Simulation summary

KCuMnF6 (P2/m) by r2SCAN meta-GGA → ρ 3.60 g/cm^3, energy above the lowest-energy combination of other phases 40 meV atom⁻¹, cohesive energy (E_coh) 4.05 eV per atom
CuGeF7 (Imma) by r2SCAN meta-GGA → maximum magnetic moment on an individual atom 1.19 μ_B, magnetic polarization J 0.00 T, energy change from FM to the most stable non-FM ordering -52 meV per magnetic atom